Computed values

crystal & system & theory & remark & result \\
\hline
Mn_5 on the (101) face of α-cristobalite SiO2, single silanol number 4.9 OH/nm² & lowest-energy isomer identified, without surface reaction & r²SCAN+rVV10 & this method missed its lab check; rests on an intact structure that is metastable against reacting with the surface; its magnetic state differs between methods & binding energy per atom against isolated adatoms (positive if bound) 1.01 eV; energy to detach one atom as an isolated adatom 1.60 eV; binding energy per atom against free atoms (positive if bound) 1.45 eV; energy to split into adsorbed clusters of 3 and 2 atoms 2.82 eV \\
adsorbed cobalt cluster of 2 atoms on clean TiN(100) & lowest-energy isomer identified, without surface reaction & r²SCAN+rVV10 & this method missed its lab check & binding energy per atom against isolated adatoms (positive if bound) 0.56 eV; energy to detach one atom as an isolated adatom 1.12 eV; binding energy per atom against free atoms (positive if bound) 2.89 eV \\